DFT-r2SCAN gives Ti3Mn2 [P4/mmm] a n(Ti 3d) per atom summed over filled states of 3.0, a titanium 3d band centre (filled states only, Fermi level at zero) of -1.54 eV, a n(Mn 3d) per atom summed over filled states of 5.9 and a manganese 3d band centre (filled states only, Fermi level at zero) of -1.84 eV.
r2SCAN+U predicts that Ca3Ni2Si4O14 [C2/c] has a n(Ni 3d) per atom summed over filled states of 8.0, an occupied Ni 3d band center relative to the valence band maximum of -3.27 eV, a n(Si 3p) per atom summed over filled states of 0.9, an occupied Si 3p band center relative to the valence band maximum of -5.29 eV, a n(O 2p) per atom summed over filled states of 5.2 and an occupied O 2p band center relative to the valence band maximum of -3.43 eV.